Computed values

## non-polar orthorhombic (Pbcn) Hf0.75Zr0.25O2 with Sc on 6.25% of the cation sites and compensating vacancies on 1.56% of the O sites, stress-free, one quasi-random Hf23Zr7Sc2O63 cell
r2SCAN+rVV10 results
mean net Bader charge of Sc: 2.12 e
mean net Bader charge of Hf: 2.73 e
mean net Bader charge of Zr: 2.69 e
mean net Bader charge of O: -1.36 e

## Hf0.5Zr0.5O2 in the tetragonal P42/nmc structure with Sc replacing 6.25% of the cations and H replacing 3.12% of the anions, stress-free, one quasi-random Hf15Zr15Sc2O62H2 cell
r2SCAN+rVV10 results
mean net Bader charge of Sc: 2.12 e
mean net Bader charge of Hf: 2.73 e
mean net Bader charge of Zr: 2.69 e
mean net Bader charge of O: -1.36 e
mean net Bader charge of H: -0.62 e